Q: What does DFT-r2SCAN give for SnMg₃Te₄ (P4/mmm, no. 123) (remark: without LO-TO splitting)?
A: The highest zone-center phonon is 206 cm-1.

Q: What does DFT-r2SCAN give for MgAs₂O₆ (P3̄1m, no. 162) (ε_[112̄0] = -1.6%, uniaxial) (remark: without LO-TO splitting)?
A: The highest zone-center phonon is 762 cm-1.